Calculated properties

Si₂H₆ adsorbed on I-precovered (6.5 nm⁻²) Si-terminated TaSi₂(101̄2), lateral cell area: 1.53 nm² / optB88-vdW//rev-vdW-DF2 (remark: the same calculation in rev-vdW-DF2 missed its lab check on clean surfaces; the surface itself rearranges; an adsorbed state may be short-lived; an adsorbate has partly split; it may split as it lands; the search may have missed a lower arrangement of the layer; it binds differently on the clean surface) / change in adsorption energy from the clean surface (positive if weaker) 0.76 eV
Mo(N(CH3)2)4 adsorbed on Mo(110) precovered with 9.1 NH per nm², 1.75 nm² cell / r²SCAN+rVV10//rev-vdW-DF2 (remark: the same calculation in rev-vdW-DF2 missed its lab check on clean surfaces; the layer rearranges into a higher form than its reference, and a lower one may exist; an adsorbed state may be short-lived) / change in adsorption energy from the clean surface (positive if weaker) 2.61 eV
Al(dmap)(CH3) adsorbed on Al-terminated θ-CuAl2(001) precovered with 10.9 O per nm², 1.83 nm² cell, dmap: 1-dimethylamino-2-propoxide / r²SCAN+rVV10//rev-vdW-DF2 (remark: the same calculation in rev-vdW-DF2 missed its lab check on clean surfaces; the surface itself rearranges; the layer rearranges into a lower form than its reference; the clean surface's cell may differ in width) / change in adsorption energy from the clean surface (positive if weaker) -1.39 eV
H2 adsorbed on Ru(0001) precovered with 6.9 CH3 per nm², 1.02 nm² cell / rev-vdW-DF2 (remark: this method missed its lab check on clean surfaces; it may split as it lands) / change in adsorption energy from the clean surface (positive if weaker) 0.12 eV
atomic H on P-precovered Ir(111) (5.0 P/nm²), lateral cell area: 1.61 nm² / r²SCAN+rVV10//rev-vdW-DF2 (remark: the same calculation in rev-vdW-DF2 missed its lab check on clean surfaces; the clean surface's cell may differ in width) / change in adsorption energy from the clean surface (positive if weaker) 0.12 eV
C6H6 adsorbed on Rh(111) precovered with 7.9 CO per nm², 1.01 nm² cell / RPBE//rev-vdW-DF2 (remark: the same calculation in rev-vdW-DF2 missed its lab check on clean surfaces; an adsorbed state may be short-lived) / change in adsorption energy from the clean surface (positive if weaker) 1.60 eV
SiH4 adsorbed on Ni/Si-terminated NiSi(111) precovered with 1.3 (Cp) per nm², 1.54 nm² cell / r²SCAN+rVV10//rev-vdW-DF2 (remark: the same calculation in rev-vdW-DF2 missed its lab check on clean surfaces; an adsorbed state may be short-lived; the clean surface's cell may differ in width) / change in adsorption energy from the clean surface (positive if weaker) 0.03 eV
MoO₂Br₂(ads) on Si-terminated t-MoSi₂(112) (O precoverage = 12.1 nm⁻²), lateral cell area: 1.24 nm² / optB88-vdW//rev-vdW-DF2 (remark: the same calculation in rev-vdW-DF2 missed its lab check on clean surfaces; the surface itself rearranges; the layer rearranges into a higher form than its reference, and a lower one may exist; it may split as it lands; an adsorbed state may be short-lived; the layer has a lower arrangement that the search missed; may include a further rebuilding of the surface; it binds differently on the clean surface) / change in adsorption energy from the clean surface (positive if weaker) 1.24 eV
Si₂H₆ surface species on the silicon termination of C54-TiSi₂(111) with N(CH₃)₂ preadsorbed at an areal density of 3.7 nm⁻², lateral cell area: 1.36 nm² / r²SCAN+rVV10//rev-vdW-DF2 (remark: the same calculation in rev-vdW-DF2 missed its lab check on clean surfaces; an adsorbed state may be short-lived; it may split as it lands; it binds differently on the clean surface) / change in adsorption energy from the clean surface (positive if weaker) 0.29 eV
Ni(EtCp)2 adsorbed on Al/Ni-terminated NiAl(110) precovered with 12.2 Al per nm², lateral cell area: 1.64 nm² / r²SCAN+rVV10//rev-vdW-DF2 (remark: the same calculation in rev-vdW-DF2 missed its lab check on clean surfaces; it binds differently on the clean surface) / change in adsorption energy from the clean surface (positive if weaker) -0.35 eV
adsorbed N atom on the Si-terminated CoSi₂(111) surface precovered with 5.4 SiCl/nm², lateral cell area: 1.12 nm² / optB88-vdW//rev-vdW-DF2 (remark: the same calculation in rev-vdW-DF2 missed its lab check on clean surfaces; the surface itself rearranges) / change in adsorption energy from the clean surface (positive if weaker) 0.36 eV
Co(CO) on Co/Si-terminated CoSi(100) in the presence of preadsorbed SiCl (8.5 × 10¹⁴ cm⁻²), lateral cell area: 1.17 nm² / r²SCAN+rVV10//rev-vdW-DF2 (remark: the same calculation in rev-vdW-DF2 missed its lab check on clean surfaces; the layer rearranges into a higher form than its reference, and a lower one may exist; the energy of spin polarization is rev-vdW-DF2's; the search may have missed a lower arrangement of the layer; the slab's lower magnetic state isn't used) / change in adsorption energy from the clean surface (positive if weaker) -0.87 eV